According to HSE, Be7C2N2 in Pmma has a calculated smallest valence-to-conduction band separation at the same k-point of 2.31 eV.